{"formula": "CaNiAl9", "sg": "P63/mmc", "xc": "DFT-r2SCAN", "interband ε2 (3 eV)": 17, "interband ε2 (5 eV)": 4.1}
{"formula": "Zr3Cu2Si4", "sg": "C2/m", "xc": "DFT-r2SCAN", "interband ε2 (0.5 eV)": 71, "interband ε2 (0.75 eV)": 47, "interband ε2 (1 eV)": 37, "interband ε2 (1.25 eV)": 28, "interband ε2 (1.5 eV)": 23, "interband ε2 (2 eV)": 21}
{"formula": "BaIn3Sn", "sg": "Imm2", "xc": "DFT-r2SCAN", "interband ε2 (0.5 eV)": 46, "interband ε2 (0.75 eV)": 30, "interband ε2 (1 eV)": 25, "interband ε2 (1.25 eV)": 25, "interband ε2 (1.5 eV)": 25, "interband ε2 (2 eV)": 27}
{"formula": "CaLa6Se8", "sg": "Fm-3m", "xc": "r²SCAN+rVV10", "interband ε2 (0.5 eV)": 1.2, "interband ε2 (0.75 eV)": 0.62, "interband ε2 (1 eV)": 1.5, "interband ε2 (1.25 eV)": 3.6, "interband ε2 (1.5 eV)": 1.4, "interband ε2 (2 eV)": 1.6}